{"formula": "ordered Hf0.5Zr0.5O2", "sg": "Pc, No. 7", "case": "complex formed by a La-on-Hf substitution and a Mg-on-Hf substitution (LaHf–MgHf), polar orthorhombic phase, Hf and Zr in alternate (001) planes, charge 0, spin 1/2, about C1 symmetry, nucleus: Hf with 8 O at 2.04 to 2.58 Å, 2.58 Å from the atom with the most spin", "xc": "PBEsol on HSE06 geometries", "remark": "a lower, rearranged state exists; the isotropic part lacks core polarization", "Hf-177 isotropic HFCC [MHz]": -8.21, "dipolar ¹⁷⁷Hf hyperfine coupling constant T (A∥ = a_iso + 2T) [MHz]": -0.28}
{"formula": "ferroelectric orthorhombic hafnia", "case": "complex formed by a Si-on-Hf substitution and an O interstitial (Si_Hf–O_i), charge +1, spin 1/2, about C1 symmetry, nucleus: Hf with 8 O at 2.03 to 2.87 Å, 2.87 Å from the atom with the most spin", "xc": "PBEsol on HSE06 geometries", "remark": "the electron may be partly the host's own; the isotropic part lacks core polarization", "Hf-177 isotropic HFCC [MHz]": -2.09, "dipolar ¹⁷⁷Hf hyperfine coupling constant T (A∥ = a_iso + 2T) [MHz]": 0.96}